{"compound": "InGaZnO4", "space_group": "No. 10", "system": "N_{O}-V_{In} associate, row-ordered Ga/Zn, charge state +2, C1 symmetry", "method": "HSE06 at r2SCAN's lattice", "mean separation of the defect's nitrogen atom from 2 neighbouring oxygen atoms [Å]": 1.250}